[PBEsol] CaY₂P (calcium yttrium phosphide) (R-3m): density of states within about 0.2 eV of the Fermi level = 1.093 states/eV per atom, mean Fermi velocity = 2.118 10⁵ m/s, shear modulus (Hill average) = 18.14 GPa, Young's modulus (Hill average) = 46.79 GPa, elastic constant C11 = 74.51 GPa, elastic constant C12 = 18.59 GPa